First-principles data

| Compound | Space group | Theory | Result |
|---|---|---|---|
| LaNb8O14 | Pbam | r²SCAN | mean Bader charge (La) 2.22 e; mean Bader charge (Nb) 1.96 e; mean Bader charge (O) -1.28 e |
| AuK4CsAs2 | P6_3/mmc, hexagonal | r2SCAN+rVV10 | mean Bader charge (Cs) 0.68 e; mean Bader charge (K) 0.73 e; mean Bader charge (Au) -0.70 e; mean Bader charge (As) -1.45 e |